Computed values

CdMgLi$_2$N$_2$ (space group R3m, no. 160)
functional: mTASK
electron effective mass m*: 0.21 m_e